MgMnPtRh, thin (110)-oriented layer, about 9 Å thick, with Zn for the outermost Mg; PBEsol; magnetic moment: 1.11 μB/atom
CoGeMn(10-10) surface (P63/mmc, no. 194), 10.4 Å film; PBEsol; magnetic moment: 1.07 μB/atom
O6Ta2Ti(001) surface (P42/mnm, no. 136), 8.9 Å film; PBEsol; magnetic moment: 0.00 μB/atom
BaCl2EuH2 (Imma, no. 74); PBEsol+SOC; magnetic moment: 1.16 μB/atom
Fe3Ir6Ni5 (Amm2, no. 38); r2SCAN; magnetic moment: 1.00 μB/atom
K2IrO4 (C2/m), (001) surface, 11.6 Å film; PBEsol; magnetic moment: 0.14 μB/atom
HfMoSn2Se8 (C2/m), sheet, 1 layer; HSE12s (remark: not the ground state); magnetic moment: 0.15 μB/atom
USiS (P4/nmm), (100) surface, 9.3 Å film; PBEsol; magnetic moment: 0.60 μB/atom